BaPd (010)/gallium phosphide (110) contact / r2SCAN+rVV10 with HSE06 band edges (remark: this method failed a lab check: a barrier's change between two metals on one substrate) / n-SBH: 1.18 eV / p-SBH: 1.04 eV
hexagonal cobalt (0001)/yttrium oxyfluoride (0001) junction / r2SCAN+rVV10 (remark: this method failed a lab check: work of separation) / work of separation: 0.519 J m⁻²
thallium(I) oxide (0001)/cesium bromide (110) / r2SCAN+rVV10 with HSE06 band edges / valence-band offset (Tl2O minus CsBr): 1.29 eV / conduction-band offset (Tl2O minus CsBr): -3.31 eV
interface between hafnium diboride and aluminum arsenide (110) / r2SCAN with HSE06 band edges (remark: this method failed a lab check: a barrier's change between two contacts on one III–V crystal; this method failed a lab check: a barrier's change between two nitrides or other such compounds on Si or Ge) / n-SBH: 0.585 eV / p-SBH: 1.41 eV
Ta2GaC (0001)/Hf2N2S (0001) junction / r2SCAN+rVV10 / shortest nearest-neighbour distance across the interface: 2.10 angstrom / dipole-induced potential shift at the interface: 0.978 eV
yttrium tantalate (010) (M′-fergusonite structure) covered by ruthenium (0001) / r2SCAN+rVV10 with HSE06 band edges / n-SBH: 1.39 eV
P-3m1 HfS2(0001) on Fm-3m Li2Se(111) / r2SCAN+rVV10 with HSE06 band edges / valence-band offset (HfS2 minus Li2Se): -1.35 eV / conduction-band offset (HfS2 minus Li2Se): -3.18 eV
R-3 CaSnO3(01-12) on F-43m GaP(110) / r2SCAN+rVV10 with HSE06 band edges / valence-band offset (CaSnO3 minus GaP): -2.95 eV / conduction-band offset (CaSnO3 minus GaP): -0.360 eV
lanthanum gallate (120) (orthorhombic perovskite structure) covered by palladium (111) / r2SCAN+rVV10 with HSE06 band edges / n-SBH: 2.98 eV
indium antimonide (110)/cadmium telluride (110) / r2SCAN+rVV10 with HSE06 band edges / valence-band offset (InSb minus CdTe): 0.735 eV / conduction-band offset (InSb minus CdTe): -0.339 eV; vs lab value: the interface of InSb with CdTe: valence band offset 0.87 eV (in size)
lithium peroxide (10-12)/germanium (100), fit 2 / r2SCAN+rVV10 with HSE06 band edges / valence-band offset (LiO minus Ge): -2.57 eV / conduction-band offset (LiO minus Ge): 1.12 eV
ZnPtF6 (01-12)/silicon (110) junction, fit 2 / r2SCAN+rVV10 / work of separation: 2.99 J m⁻² / shortest nearest-neighbour distance across the interface: 1.59 angstrom / dipole-induced potential shift at the interface: 1.49 eV
rhombohedral germanium telluride (11-20)/niobium iron antimonide (110), fit 2 / r2SCAN+rVV10 with HSE06 band edges / valence-band offset (GeTe minus NbFeSb): 0.640 eV / conduction-band offset (GeTe minus NbFeSb): 0.0891 eV
monolayer zirconium disulfide supported on niobium (110) / r2SCAN+rVV10 (remark: the sheet didn't stay whole) / unrelaxed interfacial cleavage energy: 2.90 J m⁻² / interfacial spacing: 1.87 angstrom / contact work function: 4.65 eV / VL shift on addition of the two-dimensional layer: 0.600 eV
SrSn2As2 (0001)/indium monoselenide (0001) (P63/mmc) contact / r2SCAN+rVV10 with HSE06 band edges (remark: this method failed a lab check: a barrier's change between two metals on one substrate) / n-SBH: -0.437 eV / p-SBH: 1.56 eV
aluminum/a-HfO2 interface / r²SCAN (remark: a learned potential made the glass; this method failed a lab check: effective work function on HfO₂) / effective metal work function: 3.41 eV